We ran WC on Zr5Ni3 (P4/mmm) (remark: doubtful: it includes the strain energy of another functional's geometry) and found that its energy of formation is -0.30 eV/atom. When rhombohedral NaLi2WO3F3 (R3) is calculated with HSE06, the energy of formation is -2.62 eV/atom. When ilmenite-type LiNbO3 (R-3) is calculated with LAK, the energy of formation is -2.74 eV/atom. In experiments on LiNbO3 (R3c), the formation enthalpy is -1338 kJ/mol. We ran rev-vdW-DF2 on cubic Lu2AgSn (Fm-3m) and found that its energy of formation is -0.41 eV/atom.